DFT results

According to HSEsol, ZnInAsSe (R3m) has a calculated E_gap of 0.85 eV.